## Ti₄Rh₅Sn₆ in R3̄m, rhombohedral
r²SCAN results
magnetization M: 0.00 μ_B/atom

## Cs₂(OH)Br in P2₁/m, monoclinic
r²SCAN+rVV10 results
computed electronic band gap: 3.99 eV

## K₂Mn₅Cl₁₂ in P2/m, monoclinic
r²SCAN+U+rVV10 results
volume per atom: 28.1 Å³/atom

## K₂SiO₃ in Cmcm, orthorhombic
r²SCAN results
computed electronic band gap: 4.51 eV

## BaFeO(BO₃) in P6̄, hexagonal
r²SCAN results
maximum magnetic moment on an individual atom: 3.77 Bohr magnetons
net magnetization: 0.00 T
energy by which FM order is favored over the best competing order: -140.8 meV per magnetic atom

## CdSc2S4 in Fd-3m, temperature: 300, carriers: electrons, doping: 19
AMSET in r²SCAN results
n-type carrier mobility at 300 K computed with AMSET: 114 cm²/Vs
AMSET-predicted Seebeck coefficient α at 300 K for 10¹⁹ cm⁻³ electron doping: -148 μV K⁻¹
n-type PF_max at 300 K calculated with AMSET: 5.3 μW/(cm K²)
expt.: CdSc2S4 (spinel, Fd-3m): electron mobility 41 cm²/(V s) (1.4e+14 carriers per cm³, n-type, Li-doped)

## BaTiO₃ in C222₁, orthorhombic
r²SCAN+rVV10 results
magnetization M: 0.00 μ_B/atom

## CaPd₂AuBi in P4/nmm, tetragonal
r²SCAN results
ρ_calc: 9.99 g/cm³
E_coh: 3.67 eV per atom
electronic density of states at the Fermi level N(E_F): 0.35 per eV per atom

## KIrS₂ in R3̄m, rhombohedral
DD-r²SCANH with spin-orbit coupling results
E_g^dir − E_g (DD-r2SCANH): 0.15 eV

## BeCO₃ in Ama2, orthorhombic
r²SCAN results
formation energy per atom: -2.06 eV per atom
expt.: BeCO3 (phase not stated): formation enthalpy -245 kcal/mol (298.15 K)

## MgNi₅ in F4̄3m, cubic
r²SCAN results
maximum magnetic moment on an individual atom: 0.88 Bohr magnetons
net magnetization: 0.44 T
Fermi-level spin polarization magnitude: 70 %
energy by which FM order is favored over the best competing order: 16 meV per magnetic atom

## Ni₆Al₇ in R3̄m, rhombohedral
r²SCAN results
computed electronic band gap: 0.00 eV